First-principles data

[PBEsol on r²SCAN geometries] diniobium nitride (Nb2N) (P-31m), Li solute, chemical potentials bounded by the elemental phases or spontaneous vacancy formation, competing compounds not considered (remark: the same calculation in r2SCAN missed its lab check): equilibrium activation energy of diffusion by Nb vacancies, from its most stable site (Nb-rich) = 6.00 eV, equilibrium activation energy of diffusion by Nb vacancies, from its most stable site (N-rich) = 4.39 eV
[DFT-r2SCAN] niobium carbide (NbC) (Fm-3m), Ir solute, chemical potentials bounded by the elemental phases or spontaneous vacancy formation, competing compounds not considered (remark: this method missed its lab check; this route is in doubt): equilibrium activation energy of diffusion by Nb vacancies, from its most stable site (Nb-rich) = 7.14 eV, equilibrium activation energy of diffusion by C vacancies, from its most stable site (Nb-rich) = 4.07 eV, equilibrium activation energy of diffusion by Nb vacancies, from its most stable site (C-rich) = 7.07 eV, equilibrium activation energy of diffusion by C vacancies, from its most stable site (C-rich) = 4.26 eV